## Sc3Os3Ge2B in P-62m, hexagonal
r2SCAN, with independent particles results
optical constant k of the film at 365 nm: 2.70
film refractive index at 365 nm: 3.79

## Ca3SiO in Pnma, orthorhombic
r2SCAN with the gap of HSE06, with independent particles results
optical constant k of the film at 365 nm: 1.69
film refractive index at 365 nm: 3.15

## BiCoRh2O5 in Cmcm
r2SCAN+U, with independent particles results
optical constant k of the film at 365 nm: 1.26
film refractive index at 365 nm: 2.63

## FeIr3O6 in R3, rhombohedral
r2SCAN+U with the gap of HSE06, with independent particles results
optical constant k of the film at 365 nm: 1.52
film refractive index at 365 nm: 3.19

## MgHf2CoNi2Sb2As in P3m1
r2SCAN with the gap of HSE06, with independent particles results
optical constant k of the film at 365 nm: 2.14
film refractive index at 365 nm: 3.94

## Bi5Sn2O12 in C2/m, monoclinic
r2SCAN, with independent particles results
optical constant k of the film at 365 nm: 0.31
film refractive index at 365 nm: 2.70

## Ti3W2ReSi12 in C222, orthorhombic
r2SCAN, with independent particles results
optical constant k of the film at 365 nm: 2.45
film refractive index at 365 nm: 4.02

## ErHf3Ru4 in Im-3m, cubic
r2SCAN, with independent particles results
optical constant k of the film at 365 nm: 2.35
film refractive index at 365 nm: 3.51